{"compound": "Ba3TaTi2O9", "space_group": "P-3m1", "system": "neutral O vacancy (next to 1 Ta and 1 Ti), 30-atom cell, from the pure elements", "method": "MACE-MPA-0 (machine-learned potential)", "formation energy [eV]": 6.31}
{"compound": "Ca3PCl3 perovskite", "system": "neutral calcium vacancy (V_Ca), 28 atoms per supercell, pure elements as reference", "method": "MACE-MPA-0 (machine-learned potential)", "formation energy [eV]": 3.33}
{"compound": "hexagonal In2GaAlO6", "space_group": "P-6m2, No. 187", "system": "neutral aluminum on the indium site (Al_In), 30 atoms per supercell, pure elements as reference", "method": "revPBE", "remark": "doubtful: it includes the strain energy of another functional's geometry", "formation energy [eV]": -3.20}
{"compound": "trigonal Na2PdC2", "space_group": "P-3m1, No. 164", "system": "neutral carbon vacancy (V_C), 30 atoms per supercell, pure elements as reference", "method": "MACE-MPA-0 (machine-learned potential)", "formation energy [eV]": 2.64}
{"compound": "trigonal MgZnO2", "space_group": "P3m1, No. 156", "system": "neutral oxygen vacancy (V_O) (site 8 of 8), 48 atoms per supercell, pure elements as reference", "method": "PBE", "formation energy [eV]": 3.72}
{"compound": "ScInN2", "space_group": "R-3m", "system": "neutral N vacancy (next to 3 In and 3 Sc), 32-atom cell, from the pure elements", "method": "r2SCAN", "formation energy [eV]": 2.98}
{"compound": "wurtzite AlN", "system": "neutral nitrogen self-interstitial (N_i), 48-atom simulation cell, N-rich chemical potentials", "method": "MACE-MPA-0+D3(BJ) (machine-learned potential)", "formation energy [eV]": 3.72}
{"compound": "zincblende CdO", "system": "neutral cadmium self-interstitial (Cd_i), 32-atom simulation cell, O-rich chemical potentials", "method": "revPBE", "remark": "doubtful: it includes the strain energy of another functional's geometry", "formation energy [eV]": 4.77}
{"compound": "monoclinic Y2TaNbO8", "space_group": "P2, No. 3", "system": "neutral tantalum self-interstitial (Ta_i), 24 atoms per supercell, pure elements as reference", "method": "SevenNet-l3i5 (machine-learned potential)", "formation energy [eV]": 4.08}
{"compound": "orthorhombic Al3P2As", "space_group": "C222, No. 21", "system": "neutral aluminum self-interstitial (Al_i), 24 atoms per supercell, pure elements as reference", "method": "PBEsol", "formation energy [eV]": 3.16}
{"compound": "trigonal Mo4S5SeTe2", "space_group": "P3m1, No. 156", "system": "neutral molybdenum vacancy (V_Mo) (site 4 of 4), 36 atoms per supercell, pure elements as reference", "method": "rev-vdW-DF2", "formation energy [eV]": 5.37}
{"compound": "tetragonal In3P2Sb", "space_group": "I-4m2, No. 119", "system": "neutral phosphorus vacancy (V_P), 30 atoms per supercell, pure elements as reference", "method": "PBE+D3", "remark": "doubtful: it includes the strain energy of another functional's geometry", "formation energy [eV]": 1.99}